First-principles data

- Cu₂HfTeSe₂ (C2/m, No. 12): r²SCAN energy above the convex hull 70 meV per atom, cohesive energy Ec 4.32 eV per atom, mass density 7.46 g/cm^3, ΔEf with SOC -0.740 eV per atom
- LiCaInN₂ (P2₁/c, No. 14): r2SCAN shifted to the HSE06 gap calculated energy difference ΔE (absorption onset minus band gap) 0.06 eV, E_onset (direct absorption, α = 10/μm) 2.97 eV, direct absorption coefficient at 589 nm 0.70 per μm, η_max of an ideal 0.5 μm thick solar cell (direct transitions only) 19.8 %